Task: estimate the r2SCAN result for NbFeAs (Pnma).
Answer: Drude plasma frequency 2.06 eV, √⟨v_F²⟩ 2.11 ×10⁵ m/s, product of resistivity and mean free path 26.3 ×10⁻¹⁶ Ω m², lowest Drude plasma frequency 1.57 eV, largest intraband plasma frequency 2.60 eV and electrical resistivity times electron mean free path (ρ·λ) for transport along the best axis 17.8 ×10⁻¹⁶ Ω m²

Q: What does r2SCAN+rVV10 give for C18H30O24Zn3 (C2)?
A: The shear modulus G is 16.8 GPa, the E is 44.3 GPa, the negative ratio of transverse to axial strain is 0.32, the ρ is 2.09 g/cm^3, the bulk modulus (K) is 33.3 GPa and the universal anisotropy factor AU is 2.6.

Task: estimate the r2SCAN result for LaMgIn₅ (P4/mmm).
Answer: shear modulus G 23.6 GPa, E 60.8 GPa, negative ratio of transverse to axial strain 0.29, ρ 6.49 g/cm^3, bulk modulus (K) 46.7 GPa and universal anisotropy factor AU 0.49

Task: estimate the r2SCAN result for SrRhPdSn2 (I-4m2).
Answer: ε2^inter(3 eV) 9.8 and ε2^inter(5 eV) 6.1